First-principles data

## interstitial H in amorphous In-Ga-Zn oxide (In:Ga:Zn = 5:1:3), 168-atom sample no. 1, Fermi level at the conduction band minimum, against ½H2
HSE06 (relaxed in HSE06) results
remark: a learned potential made the glass; the activation energy is too high, to judge by measurements
lowest formation energy plus long-range migration barrier (charge +1): -0.12 eV

## H interstitial in amorphous In-Sn-Zn-O (In:Sn:Zn = 1:1:1), sample #5 (150 atoms), Fermi level at the CBM, relative to ½H₂
r2SCAN results
remark: a learned potential made the glass; the activation energy is too high, to judge by measurements on In-Ga-Zn oxides
lowest formation energy plus long-range migration barrier (charge +1): -0.15 eV

## H interstitial in amorphous In-Ge-O (In:Ge = 5:1), sample #5 (155 atoms), Fermi level at the CBM, relative to ½H₂
HSE06 results
remark: a learned potential made the glass; the activation energy is too high, to judge by measurements on In-Ga-Zn oxides
lowest formation energy plus long-range migration barrier (charge +1): -0.32 eV

## interstitial hydrogen in low-density amorphous InGaZnO₄ (5.53 g/cm³), sample #1 (168 atoms), Fermi level at the CBM, relative to ½H₂
r2SCAN results
remark: a learned potential made the glass; the activation energy is too high, to judge by measurements
lowest formation energy plus long-range migration barrier (charge +1): 0.17 eV

## H interstitial in amorphous In-Ga-Zn-O (In:Ga:Zn = 10:1:1), sample #6 (177 atoms), Fermi level at the CBM, relative to ½H₂
DD-PBE0 results
remark: a learned potential made the glass; the activation energy is too high, to judge by measurements
lowest formation energy plus long-range migration barrier (charge +1): -0.05 eV

## H interstitial in amorphous In-W-Zn-O (In:W:Zn = 3:1:2), sample #5 (155 atoms), Fermi level at the CBM, relative to ½H₂
HISS results
remark: a learned potential made the glass; the activation energy is too high, to judge by measurements on In-Ga-Zn oxides
lowest formation energy plus long-range migration barrier (charge +1): 1.07 eV

## H interstitial in amorphous In-Al-Zn-O (In:Al:Zn = 3:1:2), sample #2 (154 atoms), Fermi level at the CBM, relative to ½H₂
DD-PBE0 results
remark: a learned potential made the glass; the activation energy is too high, to judge by measurements on In-Ga-Zn oxides
lowest formation energy plus long-range migration barrier (charge +1): 0.62 eV

## H interstitial in amorphous Ga-Zn-O (Ga:Zn = 2:1), sample #1 (168 atoms), Fermi level at the CBM, relative to ½H₂
HSE06 results
remark: a learned potential made the glass; the activation energy is too high, to judge by measurements
lowest formation energy plus long-range migration barrier (charge +1): 1.04 eV

## interstitial H in amorphous In-Zn oxide (In:Zn = 2:1), 168-atom sample no. 6, Fermi level at the conduction band minimum, against ½H2
r2SCAN results
remark: a learned potential made the glass; the activation energy is too high, to judge by measurements; corrected for the glass's own relaxation
lowest formation energy plus long-range migration barrier (charge +1): -0.47 eV

## H interstitial in amorphous In-Ga-Zn-O (In:Ga:Zn = 1:1:4), sample #4 (156 atoms), Fermi level at the CBM, relative to ½H₂
HSE06 (relaxed in HSE06) results
remark: a learned potential made the glass; the activation energy is too high, to judge by measurements
lowest formation energy plus long-range migration barrier (charge +1): 0.25 eV